Computed values

Sr4TiN4 (P-1)
functional: G₀W₀@r2SCAN (with r2SCAN's spin-orbit coupling added)
computed Eg^dir (G0W0+SOC): 2.18 eV
computed minimum direct gap minus fundamental gap from G0W0 with spin-orbit coupling: 0.20 eV

La₁₂TaSb₃O₂₈ (C2/m)
functional: r2SCANh
computed VBM–CBM gap: 4.85 eV

Ni₅Rh₆ (P1̄)
functional: r2SCAN meta-GGA
atomic volume: 12.5 Å^3/atom

CsK₂Au₃Sb₂ (R3̄m), nitrogen interstitial defect
functional: r2SCAN+rVV10, against HSE06's band edges
position of the defect's donor level below E_CBM: 1.02 eV
acceptor level above the VBM: 0.82 eV
depth ΔE of the deepest defect level from the closer of Ec and Ev: 0.52 eV

vacancy-ordered double perovskite Rb₂TiCl₆ (Fm3̄m)
functional: HSE06 hybrid DFT
computed VBM–CBM gap: 3.45 eV

K₂GeAs₂ (Ibam)
functional: r2SCAN meta-GGA
hydrogenic donor binding energy: 204.6 meV
aB* of a hydrogen-like donor: 3.8 angstrom
static relative permittivity εr screening a point charge: 10.1

B2 ZrZn (111)
functional: DFT-LDA
surface energy per unit area: 2.08 J m⁻²

pseudowollastonite-type SrGeO3 (C2/c)
functional: r2SCAN meta-GGA
high-frequency dielectric constant ε∞: 2.88
lowest zone-centre optical mode frequency: 80 cm-1
maximum zone-center phonon frequency with LO-TO splitting: 895 cm-1